First-principles data

monoclinic IGZO (P2/m), Li atom occupying a Zn lattice site paired with a Mg atom occupying a Zn lattice site (LiZn–MgZn), Ga and Zn ordered in rows, charge -1, atom: Mg with 5 O at 1.96 to 2.15 Å, part of the defect
functional: r2SCAN ΔSCF
remark: such values missed their lab check, which had only other elements; the frozen core may make Mg's shifts 10 to 20% too large
Mg 2p binding energy minus that of magnesium substituting for zinc in charge state 0: -0.46 eV
initial-state contribution to the Mg 2p core-level shift relative to substitutional Mg on the Zn site in charge state 0: -0.46 eV
final-state relaxation contribution to the Mg 2p BE shift (reference: Mg on the Zn sublattice at charge 0): 0.00 eV

cubic magnesium oxide (Fm-3m), Zn atom occupying a Mg lattice site (ZnMg), charge 0, atom: Mg with 6 O at 2.10 Å, 3.0 Å from the defect
functional: PBEsol ΔSCF on r2SCAN geometries
remark: such values missed their lab check, which had only other elements; the frozen core may make Mg's shifts 10 to 20% too large
Mg 2p XPS chemical shift relative to the defect-free host: 0.01 eV

alpha-quartz silica (P3221), Mg atom occupying a Si lattice site paired with K in an interstitial position (Mg_Si–K_i), charge -1, atom: Mg with 4 O at 1.85 to 1.95 Å, part of the defect
functional: PBEsol ΔSCF on r2SCAN geometries
remark: such values missed their lab check, which had only other elements; the frozen core may make Mg's shifts 10 to 20% too large
Mg 2p binding energy minus that of magnesium substituting for silicon in charge state -2: 1.35 eV

β-silicon nitride (P63/m), C atom occupying a N lattice site paired with a Mg atom occupying a Si lattice site (CN–MgSi), charge -1, on the N site with 3 Si at 1.73 Å, atom: Mg with 3 N at 1.93 to 1.94 Å and 1 C at 2.10 Å, part of the defect
functional: r2SCAN ΔSCF
remark: such values missed their lab check, which had only other elements; the frozen core may make Mg's shifts 10 to 20% too large
Mg 2p binding energy minus that of magnesium substituting for silicon in charge state -2: 0.44 eV
initial-state contribution to the Mg 2p core-level shift relative to substitutional Mg on the Si site in charge state -2: 0.55 eV
final-state relaxation contribution to the Mg 2p BE shift (reference: Mg on the Si sublattice at charge -2): -0.11 eV